{"compound": "the reaction Cu(hfac)(cod)* → Cu(hfac)* + cod* on Al-terminated θ-CuAl2(001) precovered with 3.8 CH3 per nm²", "system": "1.83 nm² cell, cod: 1,5-cyclooctadiene, hfac: hexafluoroacetylacetonate", "method": "RPBE//rev-vdW-DF2", "remark": "the surface itself rearranges; a bond is so stretched that an adsorbate may be little more than its pieces; an adsorbed state may be short-lived; it may split as it lands; the saddle has no imaginary mode on a rigid slab; the search may have missed a lower arrangement of the layer; further bonds break past the saddle", "activation barrier from the adsorbed reactant [eV]": 0.82}
{"compound": "α-cristobalite SiO2(101) with 4.9 single silanols per nm²", "system": "reaction O-SiH2(NHtBu)* + iPrOH → O-SiH2(OiPr)* + tBuNH2 (co-reactant's ligand exchange; following O-H* + SiH2(NHtBu)2 → O-SiH2(NHtBu)* + tBuNH2; the grafted Si is bonded to one O of the surface), 1.63 nm² cell", "method": "r2SCAN+rVV10", "remark": "not checked against measurements; the by-product is still bonded", "reaction energy (from the separated reactants to the adsorbed products, before desorption) [eV]": -0.36, "desorption energy of the gaseous product [eV]": 0.18}
{"compound": "tetragonal MgZnSe₂", "space_group": "P4̄m2", "system": "P(Se) defect, an ordered alloy", "method": "DFT-HSE06", "remark": "a charge may not be stable; the host's gap may be too narrow; not checked against measurements", "transition level above valence band (+3/+2) [eV]": 0.13, "transition level below conduction band (+3/+2) [eV]": 2.81, "transition level above valence band (+2/+1) [eV]": 0.21, "transition level below conduction band (+2/+1) [eV]": 2.73, "transition level above valence band (+1/0) [eV]": 0.39, "transition level below conduction band (+1/0) [eV]": 2.55}
{"compound": "Si2N2O", "space_group": "Cmc21", "system": "Ag migration by the interstitial mechanism, path: the lowest for long-range travel along one line, charge 0", "method": "DFT-HSE06", "remark": "the supercell may bias an open shell's anisotropy; not checked against measurements", "lowest principal value of the saddle's elastic dipole less the ground state's orientation average (positive if it expands the crystal) [eV]": -2.5, "middle principal value of the saddle's elastic dipole less the ground state's orientation average (positive if it expands the crystal) [eV]": 1.2, "highest principal value of the saddle's elastic dipole less the ground state's orientation average (positive if it expands the crystal) [eV]": 4.2}
{"compound": "silicon-rich hydrogenated amorphous silicon nitride (SiN:H) with 13% H (modelled as Si52N56H16)", "system": "one NH3 molecule, at one cell's lowest site, centred 2.3 Å from the nearest atom of the undisturbed glass, closest contact H to H 1.85 Å", "method": "PBE0-D3(BJ) on r2SCAN+rVV10 geometries", "remark": "not checked against measurements; the glass is a bond-switching model; for the intact gas, which may also react with the glass", "solution energy (from the free gas, negative if bound) [eV]": -0.72}
{"compound": "amorphous In-Ga-Zn-O (In:Ga:Zn = 5:1:6)", "system": "O atom (bonded to 2 In and 1 Zn; 3.76 Å from the defect) at interstitial H (charge +1; as a hydroxyl; nearest metals Zn at 2.5 Å, Zn at 2.5 Å, Zn at 2.5 Å, Zn at 2.6 Å and Zn at 2.8 Å)", "method": "DFT-r2SCAN", "remark": "such values missed their lab check; a learned potential made the glass; includes a lasting rearrangement of the glass", "quadrupole coupling C_Q of ¹⁷O [MHz]": 4.46, "field-gradient asymmetry η": 0.80}
{"compound": "monoclinic BiSbTe₃", "space_group": "P2/m", "system": "B(Bi) defect, an ordered alloy, in the growth that favours it most, with chemical potentials relative to the elements of 0 eV for B and -0.67 eV for Bi", "method": "r2SCAN+rVV10 with HSE06 band edges", "remark": "an unsure finite-size correction; not checked against measurements", "formation energy with Fermi level at valence band top (charge 0) [eV]": 1.57, "formation energy with Fermi level in mid gap [eV]": 1.57}
{"compound": "N_2O≡Si• dangling bond with added Cl, near the Si₂N₂O/Si(001) interface", "system": "3.4 Å into the amorphous Si2N2O from interface 2", "method": "DFT-HSE06", "remark": "one site in one model; the site was built around H, so may be tight; a lower structure may be missing; not checked against measurements", "passivation reaction energy (negative if exothermic) exchanging atoms with Cl2 molecules (Fermi level at mid-gap of Si) [eV]": 0.06, "passivation reaction energy (negative if exothermic) from HCl, releasing 1/2 H2 (Fermi level at mid-gap of Si) [eV]": 1.04}